{"formula": "ordered GeSe₀.₇₅Te₀.₂₅", "sg": "Pm, No. 6", "case": "under uniaxial strain of +1.6% in the [010] direction", "xc": "optPBE-vdW", "hole effective mass (harmonic mean over directions) [m₀]": 0.469, "strain energy [meV per atom]": 0.777, "uniaxial stress σ (positive in tension) [GPa]": 0.587}
{"formula": "V₂Mn₂C₃", "sg": "C2/m, No. 12", "xc": "DFT-PBEsol", "mean atomic volume [Å³ per atom]": 9.5}
{"formula": "Ni5Si", "sg": "P-62m", "xc": "DFT-r2SCAN", "unit-cell edge length a [Å]": 4.244, "c-axis lattice parameter [Å]": 3.999, "density [g cm⁻³]": 8.559, "nearest-neighbor distance averaged over all atoms [Å]": 2.444, "min. Si–1NN distance [Å]": 2.446, "longest Si–neighbour distance in the first coordination sphere [Å]": 2.450}
{"formula": "PtAu₂AgIn₂", "sg": "R3m, No. 160", "case": "under 4.5 GPa", "xc": "DFT-HSE06", "calculated energy band gap [eV]": 0.00}
{"formula": "TiNi₂Al₅", "sg": "P2/m, No. 10", "xc": "EAM (force field)", "min. optical phonon freq. at Γ (imag. as negative) [cm⁻¹]": 110.8}
{"formula": "HfMn₂P₂", "sg": "I4/mmm, No. 139", "xc": "DFT-PBEsol", "ΔHf [eV/atom]": -0.93}
{"formula": "ZrTiSSe₃", "sg": "Pm, No. 6", "case": "under uniaxial strain of +1% in the [001] direction", "xc": "rev-vdW-DF2", "average DOS within approximately ±0.2 eV of the Fermi level [states/eV per atom]": 0.176, "strain energy [meV per atom]": 0.687, "uniaxial stress σ (positive in tension) [GPa]": 1.024}
{"formula": "Zr₂Ti₂Ag", "sg": "Cmmm, No. 65", "xc": "DFT-HSE06", "average DOS within approximately ±0.2 eV of the Fermi level [states/eV per atom]": 0.772}
{"formula": "C₁₄H₁₄Cl₂N₂OCd", "sg": "P1̄, No. 2", "xc": "HSE06+D3", "calculated minimum direct energy gap [eV]": 2.898}
{"formula": "CdSn₄Se₅", "sg": "R3̄m, No. 166", "xc": "DFT-PBEsol", "calculated energy band gap [eV]": 0.00}
{"formula": "Ba₂YInAg₂S₂Se₄", "sg": "C2/m, No. 12", "case": "under uniaxial strain of +1.5% in the [100] direction", "xc": "DFT-PBEsol", "conduction-band effective mass [m₀]": 0.19}
{"formula": "SnPt₃Se₈", "sg": "C2/m, No. 12", "case": "sheared by +2.25% between the [010] and [100] axes", "xc": "r²SCAN+D3(BJ)", "strain energy [meV per atom]": 0.462, "shearing stress [GPa]": 0.288}
{"formula": "Sb8S9", "sg": "R-3m", "case": "-2.4% uniaxial strain along [1-100], other dimensions held", "xc": "rev-vdW-DF2", "strain energy [meV per atom]": 4.487, "uniaxial stress σ (positive in tension) [GPa]": -2.391}
{"formula": "Cs₂LiRhF₆", "sg": "Fm3̄m, No. 225", "case": "same cell size and shape as Rb₂LiRhF₆", "xc": "DFT-r2SCAN", "median of the energy distribution of optical transitions [eV]": 12.94}
{"formula": "CoPdB₂", "sg": "P2₁/c, No. 14", "xc": "BEEF-vdW", "average DOS within approximately ±0.4 eV of the Fermi level [states/eV per atom]": 0.467}
{"formula": "TaWN2", "sg": "P-3m1", "xc": "AM05", "average DOS within approximately ±0.4 eV of the Fermi level [states/eV per atom]": 0.355}